Q: What does PBEsol+U give for a Pt dopant on a Zn site in zinc(II) oxide (1 of 18 replaced)?
A: The net spin moment of the cell is 2 μB and the largest spin moment on one atom is 1.181 μB.

Task: estimate the DFT-r2SCAN result for the (010) surface of La3RuTe in C2/m (4.3 Å film).
Answer: work function 2.42 eV

Q: What does PBEsol+D3(BJ) give for MgCd₂SSe₂ in Imm2, No. 44?
A: The calculated band gap is 1.13 eV.

Task: estimate the rev-vdW-DF2 result for a Pb dopant on a Sc site in CsScS₂ in R-3m, No. 166 (1 of 7 replaced) (remark: doubtful: the moment doesn't fit the electron count, so bands are partly filled on this k-mesh).
Answer: calculated widest gap near the Fermi level 1.346 eV and calculated gap between filled and empty levels 0.000 eV

Task: estimate the r2SCAN+rVV10 result for the MnFe₂Ni₂(0001) surface in R-3m, No. 166 (4.0-Å-thick slab).
Answer: density of states within about 0.2 eV of the Fermi level 0.858 states/eV per atom, spin polarisation near the Fermi level -65.85 % and largest spin moment on one atom 3.744 μB

Q: What does HSEsol give for a (101) film of NbRh (about 11 Å thick)?
A: The calculated band gap is 0.00 eV.

Task: estimate the DFT-HSE06 result for lead iron tantalate in I4/m, No. 87 (remark: not the ground state).
Answer: formation energy -1.89 eV/atom

Task: estimate the DD-r2SCANH result for the neutral Zn vacancy (site 3 of 3) in Mg₂HgZn₃S₆ in Cm, No. 8 (supercell of 36 atoms).
Answer: calculated widest gap near the Fermi level 2.785 eV and calculated gap between filled and empty levels 2.785 eV

Task: estimate the DFT-HSE06 result for the LaYAsSb(11-20) surface in R3m, No. 160 (6.5-Å-thick slab).
Answer: calculated band gap 0.22 eV

Task: estimate the optB88-vdW result for the (10-10) surface of Ca2Cu4SiGe in P-3m1 (7.1 Å film).
Answer: density of states within about 0.2 eV of the Fermi level 0.323 states/eV per atom

Q: What does MACE-MPA-0 (machine-learned potential) give for the neutral Al vacancy in YCuAl₂ in C2/m, No. 12 (vs. pure elements, 36 atoms/cell)?
A: The formation energy is 1.77 eV.

Q: What does rSCAN give for SrAs₂S₄ in P1, No. 1?
A: The volume is 26.3 Å³/atom.

Task: estimate the SG4 result for the neutral Pd vacancy (site 1 of 6) in Pd₁₅AuIn₄ in P4/mmm, No. 123 (vs. pure elements, 40 atoms/cell) (remark: doubtful: it includes the strain energy of another functional's geometry).
Answer: formation energy 1.45 eV

Q: What does MGGAC give for the Sc₃BC₃(110) surface in P4/mmm, No. 123 (11.7-Å-thick slab)?
A: The density of states within about 0.2 eV of the Fermi level is 0.136 states/eV per atom.

Q: What does vdW-DF2 give for the ScAgGa(100) surface in Immm, No. 71 (6.7-Å-thick slab) (remark: doubtful: it includes the strain energy of another functional's geometry)?
A: The surface energy is 0.95 J/m2.

Q: What does DFT-r2SCAN give for the Ti₂SnO₆(10-11) surface in P-31m, No. 162 (12.4-Å-thick slab)?
A: The ionization energy is 7.65 eV.

Task: estimate the DFT-HSE06 result for NbW₆Mo₅ in Immm, No. 71.
Answer: calculated band gap 0.00 eV

Q: What does DFT-r2SCAN give for Ta₂Rh₂In in I4/mmm, No. 139?
A: The density of states within about 0.2 eV of the Fermi level is 0.675 states/eV per atom.

Task: estimate the DFT-HSE06 result for a Hf dopant on a Zr site (3-fold site) in Zr₃AlC₂ MAX phase (1 of 24 replaced).
Answer: density of states within about 0.4 eV of the Fermi level 0.216 states/eV per atom

Task: estimate the DFT-HSE06 result for the (100) surface of Ni3Cu in Imm2 (4.9 Å film).
Answer: density of states within about 0.2 eV of the Fermi level 0.222 states/eV per atom, spin polarisation near the Fermi level 12.41 % and largest spin moment on one atom 0.998 μB

Task: estimate the DFT-PBEsol result for the ordered Sr₁.₅Ca₀.₅Zn(110) surface in P4mm, No. 99 (5.4-Å-thick slab).
Answer: work function 2.71 eV

Task: estimate the HSE12 result for the ordered InSe₀.₅S₀.₅(110) surface in Pmn2₁, No. 31 (3.8-Å-thick slab).
Answer: ionization energy 6.16 eV

Task: estimate the PBEsol+DMFT result for TiCuAl in Amm2, No. 38.
Answer: largest lasting moment of a d shell in the paramagnet 0.653 μB and largest instantaneous moment of a d shell 1.748 μB

Task: estimate the TASK result for ScVP₂O₈ in C2/m, No. 12.
Answer: largest spin moment on one atom 1.991 μB